First-principles data

CaRh₂O₄ [Fd-3m], +1.5% strain applied along the [111] axis / SevenNet-l3i5 (machine-learned potential) / total energy per atom referenced to zero strain: 1.126 meV atom⁻¹ / uniaxial stress σ (positive in tension): 1.870 GPa
HfZrNb₂N₄ [Pmmm], (100) plane strained biaxially by +1.5% / MACE-MPA-0 (machine-learned potential) / total energy per atom referenced to zero strain: 6.179 meV atom⁻¹ / mean in-plane stress σ_∥ (positive = tensile): 5.680 GPa
Co₂PdPtNi₂ [P3m1], under uniaxial strain of +1.6% in the [0001] direction, other dimensions fixed / EAM (force field) / total energy per atom referenced to zero strain: 2.627 meV atom⁻¹ / uniaxial stress σ (positive in tension): 4.186 GPa
GeScSbTe₄ [I-4m2], +1.5% strain applied along the [001] axis / MACE-MPA-0 (machine-learned potential) / total energy per atom referenced to zero strain: 1.547 meV atom⁻¹ / uniaxial stress σ (positive in tension): 1.038 GPa
CdHg₄Te₅ [I-4m2], (100) plane strained biaxially by +1.5% / PET-OMat-S+D3(BJ) (machine-learned potential) / total energy per atom referenced to zero strain: 3.193 meV atom⁻¹ / mean in-plane stress σ_∥ (positive = tensile): 0.958 GPa
YScO₃ (yttrium orthoscandate) [P6₃/mmc], -0.8% strain applied along the [1-100] axis / MACE-MPA-0 (machine-learned potential) / total energy per atom referenced to zero strain: 0.411 meV atom⁻¹ / uniaxial stress σ (positive in tension): -1.182 GPa
Ge₂SbGaTe₅ [P3m1], under biaxial strain of +2% in the (0001) plane, other dimensions fixed / vdW-DF-C09 / total energy per atom referenced to zero strain: 7.819 meV atom⁻¹ / mean in-plane stress σ_∥ (positive = tensile): 2.092 GPa
Sc₂InAlO₆ [R3], under biaxial strain of +2% in the (0001) plane, other dimensions fixed / SevenNet-0 (machine-learned potential) / total energy per atom referenced to zero strain: 12.37 meV atom⁻¹ / mean in-plane stress σ_∥ (positive = tensile): 8.409 GPa
CoCu [P-6m2], -1% strain applied along the [11-20] axis / MEAM (force field) / total energy per atom referenced to zero strain: 0.746 meV atom⁻¹ / uniaxial stress σ (positive in tension): -2.066 GPa
NiWMo₂ [Cmm2], +1.6% strain applied along the [100] axis / PET-OMAD-S (machine-learned potential) / total energy per atom referenced to zero strain: 2.526 meV atom⁻¹ / uniaxial stress σ (positive in tension): 3.599 GPa
CsCu2Br3 [Cmcm], -3.6% biaxial strain in the (001) plane / PBE+D3 (remark: doubtful: it relaxed to a cell whose proportions differ from the given one's by over 8%) / total energy per atom referenced to zero strain: -1.942 meV atom⁻¹ / mean in-plane stress σ_∥ (positive = tensile): 0.120 GPa
Ca₂ZnO₃ [Immm], (001) plane strained biaxially by +2.4% / PBEsol / total energy per atom referenced to zero strain: 11.23 meV atom⁻¹ / mean in-plane stress σ_∥ (positive = tensile): 5.880 GPa
Ge₃Si₅ [Cm], under biaxial strain of +3% in the (100) plane, other dimensions fixed / Tersoff (force field) / total energy per atom referenced to zero strain: 23.45 meV atom⁻¹ / mean in-plane stress σ_∥ (positive = tensile): 5.317 GPa
tetradymite-type Sb2SeTe2 [R-3m], +0.8% biaxial strain in the (0001) plane / PBE+D3(BJ) / total energy per atom referenced to zero strain: 0.909 meV atom⁻¹ / mean in-plane stress σ_∥ (positive = tensile): 0.617 GPa
GaAl₃N₄ [P-43m], +1.8% [001]/[110] shear strain / CHGNet 0.3.0 (machine-learned potential) / total energy per atom referenced to zero strain: 1.248 meV atom⁻¹ / shear stress τ: 1.986 GPa
BiSbI6, sheet, +1.6% biaxial strain in its plane / SevenNet-l3i5+D3(BJ) (machine-learned potential) / total energy per atom referenced to zero strain: 1.749 meV atom⁻¹ / avg. in-plane σ_2D (tension > 0): 0.272 N/m
K₃Ta₂NbO₉ [P4/mmm], +2.25% [100]/[001] shear strain / PBEsol / total energy per atom referenced to zero strain: 1.937 meV atom⁻¹ / shear stress τ: 2.203 GPa
SnGeSe₂, sheet, +0.8% in-plane uniaxial strain perpendicular to the shortest lattice vector / PBE / total energy per atom referenced to zero strain: 0.049 meV atom⁻¹ / uniaxial stress (tension positive): 0.076 N/m
Mo₄Te₃S₅ [Cm], under biaxial strain of -1.5% in the (100) plane, other dimensions fixed / PET-OMat-S+D3(BJ) (machine-learned potential) / total energy per atom referenced to zero strain: 6.369 meV atom⁻¹ / mean in-plane stress σ_∥ (positive = tensile): -3.547 GPa
HgV₂P₄O₁₄ [P-1], (010) plane strained biaxially by -3% / PBE (remark: doubtful) / total energy per atom referenced to zero strain: 9.358 meV atom⁻¹ / mean in-plane stress σ_∥ (positive = tensile): -3.488 GPa
Ba₂TiSnO₆ [P4/mmm], (001) plane strained biaxially by +1.5% / MACE-MPA-0+D3(BJ) (machine-learned potential) / total energy per atom referenced to zero strain: 5.492 meV atom⁻¹ / mean in-plane stress σ_∥ (positive = tensile): 4.170 GPa
Li₂SrNb₂O₇ [I4/mmm], (001) plane strained biaxially by -3% / MACE-MPA-0 (machine-learned potential) / total energy per atom referenced to zero strain: 21.60 meV atom⁻¹ / mean in-plane stress σ_∥ (positive = tensile): -9.546 GPa
GaP (gallium monophosphide) [R-3m], (11-20) plane strained biaxially by +0.5% / GFN1-xTB (tight binding) / total energy per atom referenced to zero strain: 0.497 meV atom⁻¹ / mean in-plane stress σ_∥ (positive = tensile): 0.661 GPa
GeSiO₄ [P2₁/c], +0.75% strain applied along the [001] axis / rigid-ion Morse (force field) / total energy per atom referenced to zero strain: 0.528 meV atom⁻¹ / uniaxial stress σ (positive in tension): 2.646 GPa
Sr₂AlTaO₆ (strontium aluminum tantalate) [P4/mmm], under biaxial strain of +1.5% in the (001) plane, other dimensions fixed / SevenNet-l3i5 (machine-learned potential) / total energy per atom referenced to zero strain: 7.202 meV atom⁻¹ / mean in-plane stress σ_∥ (positive = tensile): 5.989 GPa
SiO₂ (silicon(IV) oxide) [C2], +3.6% [100]/[010] shear strain / SevenNet-0 (machine-learned potential) / total energy per atom referenced to zero strain: 1.067 meV atom⁻¹ / shear stress τ: 0.556 GPa
MgGeO₃ (magnesium metagermanate) [C2/m], (001) plane strained biaxially by -1% / rigid-ion Morse (force field) / total energy per atom referenced to zero strain: 1.849 meV atom⁻¹ / mean in-plane stress σ_∥ (positive = tensile): -2.672 GPa
Ga₂AlP₂As [P3m1], (0001) plane strained biaxially by -3.6% / GFN1-xTB (tight binding) / total energy per atom referenced to zero strain: 28.52 meV atom⁻¹ / mean in-plane stress σ_∥ (positive = tensile): -6.071 GPa
famatinite-type Ga₃AlAs₄, (100) plane strained biaxially by +0.5% / PBEsol / total energy per atom referenced to zero strain: 0.369 meV atom⁻¹ / mean in-plane stress σ_∥ (positive = tensile): 0.546 GPa
Pt₄Pd [C2/m], under biaxial strain of +1% in the (001) plane, other dimensions fixed / EAM (force field) / total energy per atom referenced to zero strain: 5.525 meV atom⁻¹ / mean in-plane stress σ_∥ (positive = tensile): 5.692 GPa
Pt₄Au₃ [R3m], +2% strain applied along the [0001] axis / LDA (remark: doubtful) / total energy per atom referenced to zero strain: 3.188 meV atom⁻¹
MgZn₃O₄ [Pmm2], (001) plane strained biaxially by -1.5% / SCAN / total energy per atom referenced to zero strain: 1.640 meV atom⁻¹ / mean in-plane stress σ_∥ (positive = tensile): -1.419 GPa